Simulation summary

Crystal; Space group; Functional; E_f [eV per atom]
Ni₂RuWGe₂; P4mm; r2SCAN; 0.02